DFT results

compound & space group & system & functional & distance from the Ga atom to its nearest neighbour, Se (charge 0) [Å] & displacement of the Ga atom from the lattice site (charge 0) [Å] & distance from the Ga atom to its nearest neighbour, Se (charge -1) [Å] & displacement of the Ga atom from the lattice site (charge -1) [Å] & distance from the Ga atom to its nearest neighbour, Se (charge -2) [Å] & displacement of the Ga atom from the lattice site (charge -2) [Å] \\
\hline
2H-MoSe2 & P63/mmc & Ga on Mo's site & DD-RSH-CAM & 2.54 & 0.08 & 2.55 & 0.06 & 2.52 & 0.09 \\